(11-20) BeZn3S2Se2 surface [R3m], 3.8 Å thick layer; HSE06; computed minimum direct energy gap: 4.032 eV
(100) SrZnSb2 surface [I4/mmm], 10.9 Å thick layer; PBEsol; WF: 3.90 eV
TaAs2 [I4/mmm], (100) surface, 10.2 Å film; r²SCAN+SOC (remark: doubtful: it includes the strain energy of another functional's geometry); surface energy γ: 1.25 J/m2
B20 nickel monosilicide [P213], silicon-site zinc, 1-in-16 replacement; PET-OMat-S (machine-learned potential); substitution energy: -0.63 eV
(101) Ba3Lu2O6 surface [I4/mmm], 12.6 Å thick layer; r²SCAN+rVV10; E_vac − E_VBM: 4.19 eV
BaSrCa2Sb2O [Imm2]; HSE06; arithmetic mean of the Voigt and Reuss shear moduli: 24.84 GPa; E_Hill: 61.05 GPa; E_mix (ref. BaSr3Sb2O and BaCa3Sb2O, both I4mm): 32.75 meV per atom; ν_VRH: 0.229; polycrystalline longitudinal elastic wave velocity v_l: 3.971 km/s; transverse sound velocity v_t of the polycrystalline aggregate: 2.355 km/s
LaVOSe2 [C2/m]; PBEsol+DMFT; largest persistent d-electron local moment in the paramagnet: 2.258 μ_B; instantaneous d-shell moment (maximum over sites): 2.581 μ_B
(10-10) Sc4RhAu2Ag surface [R-3m], 6.8 Å thick layer; HISS; computed bandgap: 0.00 eV
VPt2Si3 [P-4m2]; PBEsol; DOS near E_F (about ±0.4 eV): 0.600 states/eV per atom; spin polarization ratio near the Fermi energy: 53.54 %; largest local magnetic moment (spin contribution): 0.705 μ_B
(110) Ba3O surface [Cmme], 9.0 Å thick layer; r2SCAN; DOS near E_F (about ±0.2 eV): 1.188 states/eV per atom
Na3GaI4 [I4/mmm]; r2SCAN; hole effective mass (harmonic mean over directions): 0.342 m0
RhSb3S8 [R-3m], sheet, 1 monolayer; HSE06+D3(BJ) (remark: doubtful: it includes the strain energy of another functional's geometry); enthalpy of formation: -0.23 eV atom⁻¹
Fe3Si [Fm-3m], Cr substituting for Si, 1 in 8; PBEsol+DMFT; largest persistent d-electron local moment in the paramagnet: 2.341 μ_B; instantaneous d-shell moment (maximum over sites): 2.601 μ_B
ordered Sn0.5Ge0.5Te [C2], neutral germanium on the tin site (site 3 of 3), 36-atom supercell, elemental reference states; r2SCAN; E_form: 0.51 eV
Ga7N2P2As3 [P1], neutral gallium-site vacancy (site 4 of 7), 28-atom supercell, elemental reference states; PBEsol+D3(BJ) (remark: doubtful: it includes the strain energy of another functional's geometry); E_form: 3.21 eV
Hf2TiCu4Si4 [C2/m]; HISS; DOS near E_F (about ±0.4 eV): 0.304 states/eV per atom